Simulation summary

tetragonal intermetallic AlHf2Ti (P4/mmm, no. 123) (lattice parameters set to HgHf2Ti values) was studied in HISS, where its calculated Eg equals 0.00 eV. Within GGA-PBEsol, monoclinic Cs2RbKCl3F (Pm, no. 6) is found to have a heat of formation of -2.13 eV/atom. MgGeP2O8 (C2/m) was studied in r2SCAN meta-GGA, where its CBM effective mass equals 0.59 mₑ. tetragonal intermetallic YAu2In2 (I4/mmm, no. 139) was studied in optB86b-vdW (remark: doubtful: it includes the strain energy of another functional's geometry), where its heat of formation equals -0.49 eV/atom. orthorhombic intermetallic MnCoPtNi (Pmmm, no. 47) was studied in GGA-PBEsol, where its Poisson's ratio (Hill) equals 0.270, its polycrystalline longitudinal sound velocity equals 5.539 km s⁻¹, its polycrystalline shear wave velocity equals 3.110 km s⁻¹ and its ΘD (elastic) equals 451.7 K. Within r2SCAN+D3(BJ)-ATM, tetragonal Ag2TeI4 (I4/m, no. 87) (ε_biax = +0.8% in the (100) plane) is found to have a calculated Eg (direct) of 1.775 eV. Within r2SCAN meta-GGA, Rb6ICl5 (P-62m) is found to have a calculated Eg of 4.87 eV. Within HSE06 hybrid DFT, tetragonal CdIn2Te4 (cadmium indium telluride) (I4/m, no. 87) is found to have a heat of formation of -0.41 eV/atom. Within rVV10, monoclinic AuAsS (Cm, no. 8) (remark: without LO-TO splitting) is found to have a highest optical phonon frequency at Γ of 291 cm⁻¹. rhombohedral nickel tin fluoride NiSnF6 (R-3, no. 148) (external pressure of 10 GPa) was studied in HSEsol, where its lowest optical phonon frequency at Γ (imaginary shown as negative) equals 155.7 cm⁻¹. cubic intermetallic Li2PdIn (F-43m, no. 216) was studied in GGA-PBEsol, where its electron-phonon coupling parameter equals 0.372 and its electronic MFP λe (T = 300 K) equals 11.46 nm. LiGaSnS4 (I-4) was studied in PET-OMAD-S (machine-learned potential), where its heat of formation equals -0.74 eV/atom. Within r2SCAN+D3(BJ), monoclinic intermetallic Ba2Zn (C2/m, no. 12) is found to have a cell volume per atom of 42.3 Å^3/atom. Within DFT-LDA, BaCaBiF (P4/nmm) is found to have a heat of formation of -2.21 eV/atom. Within PET-OMat-S (machine-learned potential), CdZn7S5Se3 (P3m1) is found to have a bulk modulus B of 61 GPa. rhombohedral ordered Cd0.5Zn0.5In2O4 (R3m, no. 160) (ε_biax = +0.8% in the (0001) plane) was studied in MACE-MPA-0 (machine-learned potential), where its cell volume per atom equals 14.0 Å^3/atom. Within r2SCAN meta-GGA, orthorhombic Mg2SnO4 (magnesium orthostannate) (Cmc21, no. 36) is found to have a lowest optical phonon frequency at Γ (imaginary shown as negative) of -26.42 cm⁻¹, an average ε∞ of 3.508 and a direction-averaged n(0) of 1.873. rhombohedral ordered GeS0.25Se0.5Te0.25 (R3m, no. 160) was studied in r2SCAN meta-GGA, where its CBM effective mass equals 0.25 mₑ. Within BEEF-vdW, orthorhombic intermetallic Ti5Pd (Cmmm, no. 65) (+1% uniaxial deformation along [100]) is found to have a D(E) averaged from about 0.2 eV below to about 0.2 eV above EF of 1.473 states/eV per atom, an E_strain of 0.162 meV per atom and a uniaxial stress (+ tensile, − compressive) of 0.157 GPa. rhombohedral intermetallic RuPt4 (R-3m, no. 166) was studied in GGA-PBEsol, where its calculated Eg equals 0.00 eV. monoclinic intermetallic Nb4Ni (C2/m, no. 12) was studied in GGA-PBEsol, where its calculated Eg equals 0.00 eV. Within HSE06 hybrid DFT, tetragonal Li4OBr2 (I4/mmm, no. 139) is found to have a calculated Eg of 6.04 eV. cubic intermetallic TiCrNiAl (F-43m, no. 216) (-2.4% uniaxial deformation along [001]) was studied in HSE06 hybrid DFT, where its lowest optical phonon frequency at Γ (imaginary shown as negative) equals 146.1 cm⁻¹. Within r2SCAN meta-GGA, HfThCl8 (I-4m2) (+1% biaxial strain in the (110) plane) is found to have a unit cell dimension a of 8.241 angstrom, a lattice parameter c of 7.526 angstrom, a density ρ of 4.512 g cm⁻³, an average nearest-neighbour interatomic distance of 2.597 angstrom, a minimum first-shell distance around Hf of 2.505 angstrom and a largest Hf–ligand distance in the first coordination shell of 2.783 angstrom.